When rhombohedral calcium mercury chloride (CaHgCl2) (R-3m, no. 166) is calculated with PBEsol, the second-order elastic constant C13 is 3.32 GPa, the second-order elastic constant C33 is 7.78 GPa, the second-order elastic constant C44 is 1.61 GPa, the isotropic Poisson ratio (VRH) is 0.271, the longitudinal sound velocity vl (polycrystalline) is 1.887 km/s and the polycrystalline transverse sound velocity is 1.058 km/s.
We ran PBEsol on AuAg2In (P4/mmm) and found that its second-order elastic constant C13 is 99.12 GPa, its second-order elastic constant C33 is 136.0 GPa, its second-order elastic constant C44 is 36.39 GPa and its isotropic Poisson ratio (VRH) is 0.396.
When trigonal potassium rhodium selenide (KRhSe2) (P-3m1, no. 164) is calculated with PBEsol, the second-order elastic constant C13 is 33.83 GPa, the second-order elastic constant C33 is 85.22 GPa, the second-order elastic constant C44 is 27.07 GPa, the isotropic Poisson ratio (VRH) is 0.276, the longitudinal sound velocity vl (polycrystalline) is 4.260 km/s and the polycrystalline transverse sound velocity is 2.368 km/s.
When trigonal Ba2SH2 (P-3m1, no. 164) is calculated with PBEsol, the second-order elastic constant C13 is 25.71 GPa, the second-order elastic constant C33 is 62.60 GPa, the second-order elastic constant C44 is 21.56 GPa, the isotropic Poisson ratio (VRH) is 0.272, the longitudinal sound velocity vl (polycrystalline) is 3.923 km/s and the polycrystalline transverse sound velocity is 2.196 km/s.
We ran PBEsol on Lu2TeS (R-3m) and found that its second-order elastic constant C13 is 64.42 GPa, its second-order elastic constant C33 is 143.0 GPa, its second-order elastic constant C44 is 66.15 GPa, its ħω_p (directional average) is 2.554 eV, its ωp (basal plane) is 2.985 eV and its ρ0λ averaged over transport directions is 37.50 10⁻¹⁶ Ω m².
We ran PBEsol on tetragonal intermetallic ZrIn2Ga (I4/mmm, no. 139) and found that its second-order elastic constant C13 is 46.85 GPa, its second-order elastic constant C33 is 172.6 GPa, its second-order elastic constant C44 is 66.11 GPa, its ħω_p (directional average) is 4.718 eV, its ωp (basal plane) is 4.859 eV and its c-axis Drude plasma frequency is 4.421 eV.
When rhombohedral intermetallic CaAg2Ga (R-3m, no. 166) is calculated with HSE06, the second-order elastic constant C13 is 23.74 GPa, the second-order elastic constant C33 is 34.67 GPa, the second-order elastic constant C44 is 17.83 GPa, the isotropic Poisson ratio (VRH) is 0.267, the longitudinal sound velocity vl (polycrystalline) is 3.431 km/s and the polycrystalline transverse sound velocity is 1.935 km/s.
When tetragonal intermetallic ScCuAl2 (P4/mmm, no. 123) is calculated with HSE06, the second-order elastic constant C13 is 60.98 GPa, the second-order elastic constant C33 is 146.0 GPa, the second-order elastic constant C44 is 82.96 GPa, the isotropic Poisson ratio (VRH) is 0.216, the longitudinal sound velocity vl (polycrystalline) is 6.551 km/s and the polycrystalline transverse sound velocity is 3.942 km/s.
When rhombohedral magnesium zinc selenide (Mg3Zn2Se5) (R-3m, no. 166) is calculated with PBEsol, the second-order elastic constant C13 is 41.00 GPa, the second-order elastic constant C33 is 130.2 GPa, the second-order elastic constant C44 is 36.78 GPa, the isotropic Poisson ratio (VRH) is 0.272, the longitudinal sound velocity vl (polycrystalline) is 4.883 km/s and the polycrystalline transverse sound velocity is 2.731 km/s.
We ran PBEsol on rhombohedral scandium(III) selenide (Sc2Se3) (R-3c, no. 167) and found that its second-order elastic constant C13 is 55.06 GPa, its second-order elastic constant C33 is 112.7 GPa, its second-order elastic constant C44 is 37.74 GPa, its isotropic Poisson ratio (VRH) is 0.318, its longitudinal sound velocity vl (polycrystalline) is 4.901 km/s and its polycrystalline transverse sound velocity is 2.531 km/s.
When CsLi2BiBr6 (R-3) is calculated with PBEsol, the second-order elastic constant C13 is 6.18 GPa, the second-order elastic constant C33 is 19.92 GPa, the second-order elastic constant C44 is 4.11 GPa, the isotropic Poisson ratio (VRH) is 0.286, the longitudinal sound velocity vl (polycrystalline) is 2.311 km/s and the polycrystalline transverse sound velocity is 1.265 km/s.
When Cd2HgZnS4 (P3m1) is calculated with PBEsol, the second-order elastic constant C13 is 46.67 GPa, the second-order elastic constant C33 is 110.7 GPa, the second-order elastic constant C44 is 16.76 GPa, the isotropic Poisson ratio (VRH) is 0.362, the longitudinal sound velocity vl (polycrystalline) is 4.032 km/s and the polycrystalline transverse sound velocity is 1.874 km/s.
When trigonal zinc gallium sulfide (Zn2Ga2S5) (P-3m1, no. 164) is calculated with rVV10, the second-order elastic constant C13 is 18.68 GPa, the second-order elastic constant C33 is 68.91 GPa, the second-order elastic constant C44 is 14.46 GPa and the isotropic Poisson ratio (VRH) is 0.287.
When rhombohedral GaSi2Ge (R3m, no. 160) is calculated with PBEsol, the second-order elastic constant C13 is 69.35 GPa, the second-order elastic constant C33 is 103.7 GPa, the second-order elastic constant C44 is 22.75 GPa, the ħω_p (directional average) is 9.111 eV, the ωp (basal plane) is 7.697 eV and the c-axis Drude plasma frequency is 11.43 eV.
We ran PBEsol on tetragonal intermetallic RuPt2Ag (P4/mmm, no. 123) and found that its second-order elastic constant C13 is 175.1 GPa, its second-order elastic constant C33 is 298.7 GPa, its second-order elastic constant C44 is 86.31 GPa, its ħω_p (directional average) is 6.188 eV, its ωp (basal plane) is 6.680 eV and its c-axis Drude plasma frequency is 5.061 eV.
When tetragonal potassium lithium bismuth sulfide (KLi2BiS4) (I-42m, no. 121) is calculated with PBEsol, the second-order elastic constant C13 is 17.53 GPa, the second-order elastic constant C33 is 26.29 GPa, the second-order elastic constant C44 is 13.31 GPa, the isotropic Poisson ratio (VRH) is 0.285, the longitudinal sound velocity vl (polycrystalline) is 3.575 km/s and the polycrystalline transverse sound velocity is 1.958 km/s.